Compound	System	Method	Remark	Electronic energy of the transition state relative to the separated reactants (Ge-O forms, H-O forms, Ge-H breaks, O-O breaks and H transfer) [kJ/mol]
H2O2/HF oxidation of the Ge-H bond in the germanium cluster model GeH2(GeH3)-H, in water	3 additional explicit water molecules, 1 M preassociated etchant, single-step oxidation	ωB97M-V/SMD//B3LYP-D4	this method missed its lab check; probably too high, as this functional overestimates saddles with a long O-O bond	113.0